First-principles data

At the r²SCAN on r²SCAN+rVV10 geometries level, reacted F2 (split into 2 × F (on Ru)) on bare Ru(0001) surface (coverage = 0.99/nm2) (remark: other products may be lower) shows a Φ (with adsorbate) of 5.29 eV.
At the r²SCAN on r²SCAN+rVV10 geometries level, intact adsorbed ZnEt2 on pristine C54 TiSi2(001) (coverage = 0.64/nm2) (remark: the thin slab distorts; the surface is metastable, as it has a lower form) shows a Φ (with adsorbate) of 3.66 eV.
At the r²SCAN on r²SCAN+rVV10 geometries level, intact adsorbed (2,4-dimethylpentadienyl)(ethylcyclopentadienyl)ruthenium on bare Mo(110) (coverage 0.89 per nm²) (remark: partly dissociated, with a bond stretched by over 18%) shows a Φ (with adsorbate) of 3.24 eV.
According to r²SCAN on r²SCAN+rVV10 geometries, intact adsorbed CO on bare RuAl(110) (coverage 1.00 per nm²) has a Φ (with adsorbate) of 5.07 eV.
According to r²SCAN on r²SCAN+rVV10 geometries, intact adsorbed AlEt3 on bare NiSi(010), in the setting Pnma, whose b is the shortest axis (coverage 0.89 per nm²) (remark: the thin slab distorts; the surface is metastable, as it has a lower form; at best metastable, as a reacted form is lower) has a Φ (with adsorbate) of 4.45 eV.
According to r²SCAN on r²SCAN+rVV10 geometries, intact adsorbed benzotriazole on bare Cu(111) surface (coverage = 1.14/nm2) has a Φ (with adsorbate) of 3.23 eV.
According to r²SCAN on r²SCAN+rVV10 geometries, intact adsorbed RuCp2 on Ir(111), with a quarter layer of O in fcc hollows (2×2) (coverage 0.98 per nm²) (remark: partly dissociated, with a bond stretched by over 18%) has a Φ (with adsorbate) of 3.69 eV.
At the r²SCAN on r²SCAN+rVV10 geometries level, reacted B2H6 (split into B2H5 (on Co and Si) and H (on Co)) on (111)-oriented CoSi2 with a bare surface ending in the atomic planes Si, Co, Si (coverage = 0.91/nm2) (remark: other products may be lower) shows a Φ (with adsorbate) of 4.90 eV.
At the r²SCAN on r²SCAN+rVV10 geometries level, adsorbed atomic S on bare Rh(111) surface (coverage = 1.01/nm2) shows a Φ (with adsorbate) of 5.19 eV.
According to r²SCAN on r²SCAN+rVV10 geometries, intact adsorbed aniline on bare Co(0001) (coverage 1.19 per nm²) has a Φ (with adsorbate) of 3.17 eV.
According to r²SCAN on r²SCAN+rVV10 geometries, intact adsorbed trisilylamine on bare W(110) surface (coverage = 0.88/nm2) (remark: partly dissociated, with a bond stretched by over 18%; at best metastable, as a reacted form is lower) has a Φ (with adsorbate) of 4.65 eV.
According to r²SCAN on r²SCAN+rVV10 geometries, intact adsorbed MeSO3H on bare TiN(100) (coverage 0.86 per nm²) (remark: at best metastable, as a reacted form is lower) has a Φ (with adsorbate) of 2.42 eV.
At the r²SCAN on r²SCAN+rVV10 geometries level, intact adsorbed WF6 on bare NiAl(110) (coverage 1.08 per nm²) (remark: partly dissociated, with a bond stretched by over 18%; may be in another magnetic state; at best metastable, as a reacted form is lower) shows a Φ (with adsorbate) of 5.57 eV.